Formula  System  Functional  ΔV_vac relative to the unmodified surface, referenced to the bulk-like potential in the slab interior [eV]
α-quartz SiO2(10-10) with 7.6 vicinal silanols per nm², after replacing 0.8 OH per nm² by Cl  periodic surface cell, 1.31 nm² in area  rev-vdW-DF2//r2SCAN+rVV10  0.07